Measurements on CuAlS2 (I-42d) find a band gap of 3.5 eV (chalcopyrite, 298 K). With DFT (LDA), we obtain for chalcopyrite copper aluminum disulfide a calculated VBM–CBM gap of 1.9 eV.

Calculations on calcium gallate (Pna2₁) with PBE+D3 yield a calculated VBM–CBM gap of 3.1 eV.